DFT results

The Fe interstitial (Fe_i) in sapphire (aluminum(III) oxide) (total magnetic moment 2 μB for q = +4 and 1 μB for q = +3) was studied in HISS (remark: an unsure charge correction; such values missed their lab check), where its emission linewidth at 0 K for electron capture by the +4 charge state equals 0.73 eV. Within DD-r²SCAN, a defect pair of a vacant O site and Hf-site Y (VO–YHf) in m-hafnium(IV) oxide (O site with 3 Hf ligands, mean bond length 2.08 Å, net spin moment 0 μB when the charge is +1 and 1 μB when it is 0, metastable geometry at charge 0) (remark: the host also self-traps holes; such values missed their lab check) is found to have an emission FWHM at 0 K for hole capture in charge state 0 of 0.53 eV. A defect pair of a C self-interstitial and Si-site Sc (C_i–Sc_Si) in 4H-carborundum (Si_k site, net magnetic moment 0 μB when the charge is -1 and 1 μB when it is -2) was studied in DFT-r2SCAN (remark: such values missed their lab check), where its emission FWHM at 0 K for hole capture in charge state -2 equals 0.39 eV. Bi on Si's site next to interstitial Si in diamond cubic Si [Fd-3m] (net spin 1 μB at charge 0 and 0 μB at charge -1) was studied in HISS (remark: it has rearranged away from the named sites; such values missed their lab check), where its emission linewidth at 0 K for electron capture by the 0 charge state equals 0.06 eV and its emission FWHM at 0 K for hole capture in charge state -1 equals 0.07 eV. Within DFT-r2SCAN, a defect pair of N-site C and Si-site B (CN–BSi) in β-trisilicon tetranitride (N site with 3 Si ligands, mean bond length 1.74 Å, net spin moment 1 μB when the charge is -1 and 0 μB when it is -2, metastable geometry at charge -1) (remark: the pair isn't bound at some charges; such values missed their lab check) is found to have an emission linewidth at 0 K for electron capture by the -1 charge state of 0.60 eV and an emission FWHM at 0 K for hole capture in charge state -2 of 0.61 eV. Within HISS, Hf-site Rh (RhHf) in hafnium zirconate (HfZrO4) [Pc, #7] (net magnetization 1 μB (q = -4), 0 μB (q = -5), metastable geometry for q = -5) (remark: it has rearranged away from the named sites; one charge is never the lowest (negative U); the host also self-traps holes; such values missed their lab check) is found to have an emission FWHM at 0 K for hole capture in charge state -5 of 0.50 eV.